compound & symmetry & system & experiment & method & remark & result \\
\hline
aluminum monophosphide & P6_3cm & - & - & DD-RSH-CAM & - & calculated lowest direct band-to-band transition energy minus band gap in DD-RSH-CAM 0.00 eV \\
titanium monoaluminide & Pmma & - & - & r2SCAN & - & net spin moment 0.00 μB per atom \\
CsGa(SeO4)2 & R-3 & (0001) surface & - & r²SCAN+rVV10 & - & semilocal EA 2.06 eV; E_vac − E_VBM (semilocal DFT) 6.11 eV \\
MgCd2ZnTe4 & I-4 & (103) surface & - & r2SCAN & - & surface energy 0.44 J m⁻² \\
Ni13OsZn6Ga4 & P1 & (001) surface, spin polarization neglected & - & r2SCAN & - & surface energy 1.59 J m⁻² \\
FeRh3 & Pm-3m & (221) surface & - & r2SCAN & - & electron work function 4.63 eV \\
YTh2 & P6/mmm & - & - & r2SCAN & - & shear modulus G 28 GPa; elastic modulus 72 GPa \\
Ca8Sb5O2I & I422 & - & - & r2SCAN & - & calculated minimum direct band gap 0.39 eV \\
In31MoSe40S8 & P1 & - & - & r²SCAN+rVV10 & - & bulk modulus K 38 GPa \\
BeSi4O9 & C2 & - & - & HSEsol & - & ΔHf -2.97 eV/atom \\
ScNbGa & P4/nmm & - & - & r2SCAN & - & ΔHf -0.49 eV/atom \\
Ga5Al3GeO14 & P1 & - & - & r2SCAN & - & high-frequency dielectric constant ε∞ (r2SCAN) 3.67 \\
CsRh4Ge3 & P4/mmm & - & - & r²SCAN+rVV10 & - & γ (most stable face and termination) 0.12 J m⁻²; WF of the most easily formed facet in its most stable termination 2.17 eV \\
K2PdTe2 & Immm & H at an interstitial site (H_{i}) & - & r²SCAN+rVV10, against HSE06's band edges & - & defect donor level below the conduction band edge 0.39 eV; acceptor ionization energy ΔEA from the valence band edge 0.51 eV; deepest defect transition level, from the nearer of the VBM and CBM 0.39 eV; formation energy of interstitial H⁺ with the Fermi level at the valence band maximum 1.28 eV \\
Lu6Ir7Ga16 & Fm-3m & - & - & r2SCAN & - & shear modulus G 48 GPa; elastic modulus 130 GPa \\
HfSn2O6 & Pmn2_1 & - & - & HSE06 & - & calculated minimum direct band gap 3.51 eV; calculated band gap including spin-orbit coupling 3.51 eV; mass per unit volume 7.73 g/cm³; energy above the lowest-energy combination of other phases 13 meV atom⁻¹ \\
Sc2MgC & P6_3/mmc & - & - & r2SCAN & - & mean atomic volume 19.4 Å³ per atom \\
rock-salt TiN & Fm-3m & - & formation enthalpy = -334 kJ/mol & PBEsol & - & ΔHf -1.92 eV/atom \\
calcium metaborate & I-4 & (110) surface & - & r2SCAN & - & surface energy 0.81 J m⁻² \\
ZrTaIr2SnSb & P-4m2 & - & - & r2SCAN & - & mean atomic volume 20.5 Å³ per atom \\
Ni2Po & P-3m1 & - & - & r2SCAN & - & mass per unit volume 9.72 g/cm³; cohesive energy 3.79 eV/atom; density of states at the Fermi level 0.792 per eV per atom \\
Zn12As7Te2 & C2/m & - & - & r2SCAN & - & mean atomic volume 21.9 Å³ per atom \\
SrBPO5 & P3121 & - & - & HSE06 & - & calculated electronic band gap 7.43 eV \\
SrSmInSeS3 & Pnma & - & - & r²SCAN+rVV10 & - & shear modulus G 31 GPa; elastic modulus 80 GPa \\
TlCu12Al11Te12S12 & P1 & - & - & B3LYP & - & ΔHf -0.70 eV/atom \\
W7Rh2Ga & P4/mmm & - & - & r2SCAN & - & net spin moment 0.00 μB per atom \\
CaZn2AsN & Cmcm & - & - & r2SCAN & - & calculated electronic band gap 0.24 eV \\
AgCo2O4 & P2/m & - & - & r2SCAN & - & ΔHf -1.01 eV/atom \\
Sb(SO4)F3 & P213 & - & - & HSE06 & - & calculated electronic band gap 5.41 eV \\
Zr2Ge2SbTe & Pmma & - & - & r2SCAN & - & bulk modulus K 98 GPa \\
AgNiAlBr6 & R3 & - & - & r2SCAN & the magnetic order is undecided & net spin moment 0.22 μB per atom \\
Ni3Sn2Ir4Te6 & P-3m1 & - & - & r²SCAN+rVV10 & - & mean atomic volume 20.0 Å³ per atom \\